DFT results

Within r²SCAN+rVV10, Ti6ON2 (space group P-31m, No. 162) is found to have a D_calc of 5.02 g/cm^3, an energy above the convex hull of competing phases of 15 meV per atom, a crystal binding energy relative to isolated atoms of 6.33 eV/atom and a density of states at the Fermi level of 0.68 per eV per atom.

Within r2SCAN meta-GGA, the (10-11) surface of AlB2-type HfB2 (space group P6/mmm, No. 191) is found to have an Ead of H using r²SCAN of -1.00 eV, an Ead of Cl using r²SCAN of -1.98 eV and an E_ads(H) − E_ads(Cl) (r2SCAN) of 0.98 eV.

Within r2SCAN meta-GGA, the (0001) surface of Ir3Al4 (space group R-3m, No. 166) is found to have a surface energy per unit area of 1.70 J/m^2.

Within r2SCAN meta-GGA, the (100) surface of Ti2VO4 (space group Fdd2) is found to have an E_vac − EF of 3.61 eV.